Computed values

tetragonal Ce<sub>2</sub>WN<sub>4</sub> (I4/mmm, #139) / HSE06 hybrid DFT / sizes of the largest moments within atomic spheres (Ce) 0.82 μB
monoclinic LiNbO<sub>2</sub>F<sub>2</sub> (P2<sub>1</sub>/c, #14) / r2SCAN meta-GGA / formation energy -3.11 eV/atom
Li2Y2USe6 (#12) / r²SCAN+rVV10 / field gradient Vzz (Li) 0.018 ×10²¹ V/m² / field gradient's asymmetry (Li) 0.53 / quadrupole coupling size (Li) 0.017 MHz / highest NQR line (Li) 0.009 MHz / field gradient Vzz (Y) 1.81 ×10²¹ V/m² / field gradient's asymmetry (Y) 0.27
Mg4Ag (I4/m) / r2SCAN meta-GGA / interband ε2 (3 eV) 3.1 / interband ε2 (5 eV) 0.68
hexagonal Mg<sub>2</sub>CuZn<sub>3</sub> (P6<sub>3</sub>/mmc, #194) / r2SCAN meta-GGA / nearest neighbours (Zn–Zn) 2.52 Å / nearest neighbours (Cu–Zn) 2.55 Å / nearest neighbours (Mg–Zn) 2.95 Å
C3H7N4Cl (C2/c) / r²SCAN+rVV10 / distance to the next valence band 0.00 eV
CaMgCu17 (R3m) / r2SCAN meta-GGA / states at the Fermi level per eV per atom of its element (Ca 3d) 0.27 / states at the Fermi level per eV per atom of its element (Cu 3d) 0.093
monoclinic Rb<sub>3</sub>NaV<sub>2</sub>Cl<sub>9</sub> (C2/m, #12) / r²SCAN+U+rVV10 / electron density of states mass 9.0 m_e / effective density of conduction states at 300 K 6.8e+20 per cm³ / distance to the next conduction band of its spin 2.00 eV / hole mass 10 m_e / hole density of states mass 7.8 m_e / effective density of valence states at 300 K 5.5e+20 per cm³
RbY(SeO3)Cl2 (P-1) / r2SCAN meta-GGA / mean Bader charge (Rb) 0.89 e / mean Bader charge (Y) 2.28 e / mean Bader charge (Se) 2.10 e / mean Bader charge (Cl) -0.80 e / mean Bader charge (O) -1.22 e
cubic InAl<sub>3</sub>As<sub>4</sub> (P-43m, #215) / HSE06 hybrid DFT / computed least direct gap 2.18 eV / computed band gap with spin-orbit coupling 2.04 eV / computed least direct gap with spin-orbit coupling 2.06 eV
trigonal La<sub>3</sub>Pt<sub>4</sub>In<sub>2</sub>Ge<sub>2</sub> (P-3m1, #164) / r2SCAN meta-GGA / states at the Fermi level 0.41 per eV per atom
Tl3Cr2Cl9 (P63/mmc) / r²SCAN+U+rVV10 / net magnetic moment 0.00 μB/atom
cubic ZrTiW<sub>4</sub> (F-43m, #216) / r2SCAN meta-GGA / interband ε2 (3 eV) 20 / interband ε2 (5 eV) 14
orthorhombic K<sub>2</sub>Pd<sub>3</sub>S<sub>4</sub> (Fddd, #70) / r2SCAN meta-GGA / mean electron effective mass 1.10 m_e
monoclinic YbV(AsO<sub>4</sub>)<sub>2</sub> (C2/m, #12) / r²SCAN+U / electrons per atom (filled shells, Yb 5d) 1.0 / band centre from the Fermi level (filled shells, Yb 5d) -4.82 eV / electrons per atom (filled shells, Yb 4f) 13.2 / band centre from the Fermi level (filled shells, Yb 4f) -1.72 eV / electrons per atom (filled shells, V 3d) 3.0 / band centre from the Fermi level (filled shells, V 3d) -2.68 eV
orthorhombic Pb<sub>2</sub>InGaS<sub>5</sub> (Cmc2<sub>1</sub>, #36) / r2SCAN meta-GGA / electrons per atom (filled shells, Pb 6s) 1.9 / band centre from the valence band top (filled shells, Pb 6s) -6.93 eV / electrons per atom (filled shells, Pb 6p) 1.5 / electrons per atom (filled shells, In 5s) 0.9 / band centre from the valence band top (filled shells, In 5s) -6.05 eV / electrons per atom (filled shells, In 5p) 1.5
orthorhombic Ba<sub>3</sub>Mg<sub>3</sub>Zn<sub>8</sub> (Immm, #71) / r2SCAN meta-GGA / plasma frequency 3.02 eV / rms Fermi velocity 4.37 ×10⁵ m/s / resistivity times mean free path 26.1 ×10⁻¹⁶ Ω m² / lowest plasma frequency 2.49 eV / highest plasma frequency 3.66 eV / resistivity times mean free path along best axis 18.6 ×10⁻¹⁶ Ω m²
orthorhombic Zr<sub>2</sub>AlSi<sub>2</sub> (Immm, #71) / r2SCAN meta-GGA / plasma frequency 4.14 eV / rms Fermi velocity 5.21 ×10⁵ m/s / resistivity times mean free path 16.4 ×10⁻¹⁶ Ω m² / lowest plasma frequency 3.46 eV / highest plasma frequency 4.59 eV / resistivity times mean free path along best axis 14.5 ×10⁻¹⁶ Ω m²
tetragonal Pt<sub>5</sub>AlP (P4/mmm, #123) / r2SCAN meta-GGA / unscreened plasma energy of free electrons 3.09 eV / least unscreened plasma energy over polarisations 2.86 eV / lowest plasmon 18.86 eV / sunlight absorbed by an opaque piece 41 % / daylight through a 10 nm film 13 % / width of hyperbolic range 0.00 eV
tetragonal MnPd<sub>2</sub>Ag (P4/mmm, #123) / r2SCAN meta-GGA / interband ε2 (0.5 eV) 6.4 / interband ε2 (0.75 eV) 2.6 / interband ε2 (1 eV) 7.8 / interband ε2 (1.25 eV) 13 / interband ε2 (1.5 eV) 20 / interband ε2 (2 eV) 27
rhombohedral AgSb<sub>6</sub>Te<sub>10</sub> (R-3m, #166) / r²SCAN+rVV10 / plasma frequency 1.50 eV / rms Fermi velocity 2.97 ×10⁵ m/s / resistivity times mean free path 72.4 ×10⁻¹⁶ Ω m² / lowest plasma frequency 0.81 eV / highest plasma frequency 1.74 eV / resistivity times mean free path along best axis 54.5 ×10⁻¹⁶ Ω m²
hexagonal GdMgGa (P-62m, #189) / r2SCAN meta-GGA / net magnetic moment 0.00 μB/atom
monoclinic LaY<sub>3</sub>Mg (C2/m, #12) / r2SCAN meta-GGA / bulk modulus 37 GPa
rhombohedral Zr<sub>3</sub>C<sub>2</sub> (R-3m, #166) / r2SCAN meta-GGA / bulk modulus 143 GPa
cubic ZrNiZnIn (F-43m, #216) / r2SCAN meta-GGA / interband ε2 (0.5 eV) 0.44 / interband ε2 (0.75 eV) 2.1 / interband ε2 (1 eV) 14 / interband ε2 (1.25 eV) 25 / interband ε2 (1.5 eV) 27 / interband ε2 (2 eV) 14
K2Ca2US6 (#12) / r²SCAN+rVV10 / nearest neighbours (U–S) 2.56 Å / nearest neighbours (Ca–S) 2.81 Å / nearest neighbours (K–S) 3.16 Å
monoclinic RbGaS<sub>2</sub> (C2/c, #15) / r²SCAN+rVV10 / bulk over shear modulus 1.96 / longitudinal sound speed 4.07 km/s / transverse sound speed 2.24 km/s / mean sound speed 2.50 km/s / Debye temperature 251 K / minimum lattice thermal conductivity 0.54 W/(m K)
monoclinic Pd<sub>4</sub>Au<sub>3</sub>Zn<sub>2</sub> (C2/m, #12) / r2SCAN meta-GGA / bulk modulus 160 GPa
orthorhombic SrIrCu (Imma, #74) / r2SCAN meta-GGA / site moments (Ir) 0.34 μB
monoclinic Tl<sub>2</sub>AgVCl<sub>6</sub> (C2/m, #12) / r²SCAN+U+rVV10 / band centre from the valence band top (filled shells, V 3d) -2.01 eV / electrons per atom (filled shells, Cl 3p) 5.5 / band centre from the valence band top (filled shells, Cl 3p) -2.65 eV
orthorhombic HfRuRhZn (Pmmm, #47) / r2SCAN meta-GGA / field gradient Vzz (Hf) 3.89 ×10²¹ V/m² / field gradient's asymmetry (Hf) 0.35 / quadrupole coupling size (Hf) 317 MHz / highest NQR line (Hf) 67.1 MHz / field gradient Vzz (Ru) -7.39 ×10²¹ V/m² / field gradient's asymmetry (Ru) 0.12
Tl2Cd(CO3)2 (R-3m) / r²SCAN+rVV10 / electron density of states mass 0.68 m_e / effective density of conduction states at 300 K 1.4e+19 per cm³ / distance to the next conduction band 1.22 eV / hole mass 2.7 m_e / hole density of states mass 5.0 m_e / effective density of valence states at 300 K 2.8e+20 per cm³